Simulation summary

[DFT-PBE] Al2CeLaSi2(010) (Imm2, #44), 4.3 Å thick layer: E_vac − E_F = 3.07 eV
[PET-OMAD-S (machine-learned potential)] AgLi6Zn (R-3m, #166), neutral interstitial Li (Li_{i}), vs. pure elements, 32 atoms/cell: E_f = 0.89 eV
[DFT (r2SCAN)] CSi9 (R3m, #160), neutral vacant Si site (Va_{Si}) (site 6 of 9), 40-atom supercell, C-rich conditions: E_f = 3.24 eV
[DFT (r2SCAN)] Ge3Si3N8 (P31c), neutral N vacancy (next to 3 Si), 28-atom cell: calculated widest band gap in the vicinity of the Fermi level = 2.384 eV, calculated energy gap between occupied and unoccupied states = 0.000 eV
[MS2] Al8S3SeTe4, two-dimensional crystal: calculated widest band gap in the vicinity of the Fermi level = 1.545 eV, calculated energy gap between occupied and unoccupied states = 1.545 eV
[DFT (r2SCAN)] Ag3Al4 (I4/mmm, #139), neutral N at an interstitial site (N_{i}), 35-atom supercell, Ag-rich conditions (remark: doubtful: it includes the strain energy of another functional's geometry): E_f = 0.03 eV
[DFT-PBEsol] CGe3Si2 (P3m1, #156), neutral O at an interstitial site (O_{i}), vs. pure elements, 24 atoms/cell: E_f = -3.43 eV
[DFT-PBEsol] rock-salt HfC (Fm-3m), (001) surface, 4.6 Å film (remark: doubtful): E_vac − E_F = 3.10 eV [experiment: HfC (Fm-3m): work function 3.47 eV (298 K)]
[PET-OMat-S+D3(BJ) (machine-learned potential)] CdHgSTe(11-20) (R3m, #160), 4.4 Å thick layer: surface energy per unit area = 0.27 J/m2
[SevenNet-l3i5 (machine-learned potential)] zincblende Si0.5Sn0.5(110), H-terminated 8.6 Å slab: surface energy referenced to the bulk and molecular H2 = 0.537 J/m2
[DFT (r2SCAN)] Al3As2GaP2 (Pm, #6), Si substituting for As (Si_{As}) (next to 4 Al), dopant: Si, 25%: lattice parameter a = 6.790 angstrom, cell parameter along the b axis = 3.923 angstrom, lattice parameter c = 6.886 angstrom, average bond length at the dopant site (4 nearest neighbors) = 2.423 angstrom, volumetric strain based on volume per atom = 0.231 %
[rev-vdW-DF2] orthorhombic ITl, two-dimensional crystal, 1L: cleavage energy E_cl = 0.31 J/m2